Simulation summary

crystal & symmetry & theory & ΔE to next VB (same spin) [eV] \\
\hline
rhombohedral HgSrF6 & R-3m, #166 & r²SCAN & 0.00 \\
triclinic Fe8O9 & P-1, #2 & r2SCAN+U & 0.00 \\